Computed values

[r²SCAN+U] tetragonal Mg₃₀CoFeO₃₂ [P4/mmm, tetragonal]: distance to the next valence band of its spin = 1.20 eV, distance to the valence top of the other spin = 0.99 eV
[r²SCAN+U+rVV10] Na2Mn3I2Cl6 [R-3m]: distance to the next valence band of its spin = 0.00 eV